Crystal	Space group	Functional	Formation energy [eV/atom]
tetragonal ZrK4Te4	P42/nmc	r²SCAN+rVV10	-1.22
orthorhombic AlZn5Sr2	Cmcm	r2SCAN meta-GGA	-0.21
RhPtCu	P3m1	r2SCAN meta-GGA	-0.05
cubic NiMgEuH4	P213	r2SCAN meta-GGA	-0.49
orthorhombic NiLiN	Pmc21	r2SCAN meta-GGA	-0.11
orthorhombic Cu3Gd2TlS5	Cmcm	r2SCAN meta-GGA	-1.25
cubic IrScLiSb	F-43m	r2SCAN meta-GGA	-0.88
monoclinic Cr2Zr2Ge2C	C2/m	r2SCAN meta-GGA	-0.49